Within transition-state theory on rev-vdW-DF2//r2SCAN+rVV10 (no better than guessing on published processes), the initial uptake of tricarbonyl(1,3-cyclohexadiene)ruthenium with no inhibitor on disordered RuO2 layer on Ru(0001), with 3.8 OH per nm² (a model of ruthenium's native oxide) versus amorphous SiO2 with 4.1 OH per nm² (precursor at 10 Pa) (remark: this method missed its lab check on sticking probabilities; first steps on ideal surfaces, not a film's selectivity; one patch of a glass that a learned potential made; the limits are for a further step that takes 1 s or no time; the slab has a lower form; this approach missed its lab check on selectivity; uptake on SiO2 may be too low) is found to have a lower limit of log10 of the uptake rate on oxidised Ru over that on SiO2 (150 °C) of -2.2, a lower limit of log10 of the uptake rate on oxidised Ru over that on SiO2 (250 °C) of -2.4, a lower limit of log10 of the uptake rate on oxidised Ru over that on SiO2 (350 °C) of -2.0, a upper limit of log10 of the uptake rate on oxidised Ru over that on SiO2 (150 °C) of 12.7, a upper limit of log10 of the uptake rate on oxidised Ru over that on SiO2 (250 °C) of 12.0 and a upper limit of log10 of the uptake rate on oxidised Ru over that on SiO2 (350 °C) of 9.8.